DFT results

InAl3(BO3)4 in R32 was studied in HSE06 hybrid DFT, where its calculated least direct gap equals 4.95 eV and its calculated band gap with spin-orbit coupling equals 4.87 eV.

Mg2FeNb2O8 in C2/c was studied in HSE06 hybrid DFT, where its calculated least direct gap equals 2.75 eV.

HfBr4 (hafnium tetrabromide) in No. 13 was studied in HSE06 hybrid DFT, where its calculated least direct gap equals 4.22 eV, its calculated band gap with spin-orbit coupling equals 4.06 eV and its calculated least direct gap with spin-orbit coupling equals 4.15 eV.

Ca2NaRbCl6 in No. 146 was studied in HSE06 hybrid DFT, where its calculated least direct gap equals 6.73 eV and its calculated band gap with spin-orbit coupling equals 6.67 eV.

Within HSE06 hybrid DFT, PbAmI4 in C2/m is found to have a calculated least direct gap of 1.89 eV.

Zn2Cd2TeSe3 in No. 5 was studied in GW (G₀W₀@r2SCAN), where its calculated least direct gap equals 1.99 eV, its quasiparticle weight at valence top equals 0.78, its quasiparticle weight at conduction bottom equals 0.81, its calculated band gap with spin-orbit coupling equals 1.84 eV and its calculated least direct gap with spin-orbit coupling equals 1.84 eV.

Within HSE06 hybrid DFT, Cs4AmO4 in C2/m is found to have a calculated least direct gap of 1.85 eV.

PdBa5Se4 in No. 139 was studied in HSE06 hybrid DFT, where its calculated least direct gap equals 0.72 eV and its calculated band gap with spin-orbit coupling equals 0.72 eV.